Calculated properties

1. tetragonal Tl2AgMnCl6 [I4/m, #87]: r2SCAN+U+rVV10 DOS at the Fermi level (SOC included) 0.12 per eV per atom
2. trigonal Ta2NbSe4S2 [P3m1, #156]: r2SCAN+rVV10 bare plasma frequency ω_pl 1.91 eV, rms band velocity at the Fermi level 2.47 ×10⁵ m/s, ρλ 38.4 ×10⁻¹⁶ Ω m², minimum plasma frequency 1.23 eV, Drude plasma energy (maximum over directions) 2.17 eV, resistivity–mean free path product along the best axis 29.9 ×10⁻¹⁶ Ω m²
3. orthorhombic Ca2GaAl3 [Pmm2, #25]: DFT (r2SCAN) atomic volume 23 Å³ per atom
4. hexagonal K2RuO3 [P63/m, #176]: DFT (r2SCAN) occupation n_3p per K atom 6.0, barycentre of the filled part of the K 3p band referenced to the valence band edge E_v -13.04 eV, occupation n_4d per Ru atom 5.9, barycentre of the filled part of the Ru 4d band referenced to the valence band edge E_v -3.36 eV, occupation n_2p per O atom 4.9, barycentre of the filled part of the O 2p band referenced to the valence band edge E_v -3.49 eV